DFT results

Formula & Space group & System & Functional & Largest shift of a host atom [Å] \\
\hline
cubic aluminum arsenide & - & neutral As$_{i}$ center, cell size N$_{atoms}$ = 32 & r²SCAN & 1.220 \\
CaPt$_{2}$ & P6$_{3}$/mmc, no. 194 & neutral B$_{i}$ center, cell size N$_{atoms}$ = 36 & r²SCAN & 0.354 \\